r2SCAN+SOC gives the (101) surface of Mg4YPt5 in P4/mmm (9.8 Å film) a work function of 3.9 eV.
DFT-LDA gives a (101̄0) slab of Pt₃GeBi₅ (slab thickness of about 11 Å, indexed in the ordered cell, Bi atoms nearest the surface replaced with Sb) a work function of 4.8 eV.
DFT (PBEsol) predicts that the (100) face of HfCrN in P4/nmm, tetragonal (slab thickness = 6.2 Å) has a work function of 3.8 eV.
HSE06 hybrid DFT predicts that the (100) face of Y₂Ag₂Sn in P4/mbm, tetragonal (slab thickness = 15.2 Å) has a work function of 3.1 eV.
mBEEF predicts that the (110) face of Cu₂AlTeSe₂ in Cmc2₁, orthorhombic (slab thickness = 11.9 Å) has a work function of 5.6 eV.
MS-B86bl predicts that a (110) film of Ca2PdAu (about 10 Å thick, with Ba for the outermost Ca) has a work function of 1.7 eV.
r2SCAN+SOC predicts that the (100) face of TaSiP in P4/nmm, tetragonal (slab thickness = 5.1 Å) has a work function of 4.8 eV.
HISS gives the (110) surface of Sc2RuNi in Fm-3m (4.4 Å film) (remark: doubtful) a work function of 3.7 eV.
HSE06 hybrid DFT gives the (110) surface of ScNiCu in I4mm (11.3 Å film) a work function of 3.5 eV.
WC predicts that the (112̄0) face of Sc₂TeSe in P6̄m2, hexagonal (slab thickness = 3.9 Å) has a work function of 3.5 eV.
DFT (PBEsol) gives the (110) face of PtCuAl in F4̄3m, cubic (slab thickness = 8.2 Å) a work function of 4.7 eV.
r2SCAN meta-GGA gives the (001) face of In₂Te in C2/m, monoclinic (slab thickness = 18.5 Å) a work function of 4.2 eV.